Q: What does PBEsol on HSE06 geometries give for a complex of Al incorporated on the Hf sublattice and Nb incorporated on the Hf sublattice in monoclinic hafnium(IV) oxide [P2₁/c] (charge +1, spin 1/2, about C1 symmetry, nucleus: Hf with 7 O at 2.03 to 2.32 Å, 2.32 Å from the atom with the most spin) (remark: a lower, rearranged state exists; the isotropic part lacks core polarization)?
A: The isotropic hyperfine coupling constant of ¹⁷⁷Hf is -11.6 MHz and the dipolar ¹⁷⁷Hf hyperfine coupling constant T (A∥ = a_iso + 2T) is -0.51 MHz.